Computed values

| Formula | Space group | System | Functional | Result |
|---|---|---|---|---|
| ZnCoZr$_2$ | P4/mmm | titanium atom occupying a zirconium lattice site, 1 in 16 | DFT-r2SCAN | DOS within ~0.4 eV of E$_F$ 0.649 states/eV per atom; net μ$_{spin}$ per cell 0.000 Bohr magnetons; largest on-site spin moment 1.587 Bohr magnetons |
| HfSTe | P-3m1 | I substituting for Te, 1 in 8 | r2SCAN+D3(BJ) | DOS within ~0.4 eV of E$_F$ 0.313 states/eV per atom |